First-principles data

amorphous SiO₂ slab bearing 4.1 OH per square nanometer of surface, band of the O-H stretch of weakly hydrogen-bonded OH bonded to Si (one mode per cell) at the reacting site after the step O-H* + SiMe3Cl → O-SiMe3* + HCl, 1.5 nm² cell by rev-vdW-DF2 (remark: one small patch, and a learned potential made the glass; the product may have lower forms) => average interatomic distance in the bonds that stretch 0.973 angstrom
Si(100)-(2×1):H with one H bonded to each Si of every dimer, band of the Si-H stretch of SiH bonded to three Si (one mode per cell) at the reacting site before the step Si-H* + Si(nPr)(OMe)3 → Si-Si(nPr)(OMe)2* + MeOH, 1.2 nm² cell by DFT (PBEsol) => average interatomic distance in the bonds that stretch 1.506 angstrom